Crystal  System  Method  Result
gaseous BMeEt  name: ethyl(methyl)boron  ωB97X-D3(BJ)  Hirshfeld charge on the B atom 0.11 e; Hirshfeld charge on the methyl ligand -0.05 e; Hirshfeld charge on the ethyl ligand -0.06 e; Hirshfeld spin population on the B atom 0.73; Hirshfeld spin population on the methyl ligand 0.13; Hirshfeld spin population on the ethyl ligand 0.14
gaseous BBr  name: boron monobromide  ωB97X-D3(BJ)  Hirshfeld charge on the B atom -0.01 e; Hirshfeld charge on the Br atom 0.01 e
gaseous BH(OtBu)⁻  singlet, anion of: (tert-butoxo)hydridoboron  ωB97X-D3(BJ)  Hirshfeld charge on the B atom -0.40 e; Hirshfeld charge on the lone H on the central B -0.17 e; Hirshfeld charge on the tert-butoxo ligand -0.43 e
gaseous BMe2(OH)  name: hydroxydimethylborane  ωB97X-D3(BJ)  Hirshfeld charge on the B atom 0.22 e; Hirshfeld charge on each methyl ligand -0.07 e; Hirshfeld charge on the hydroxo ligand -0.08 e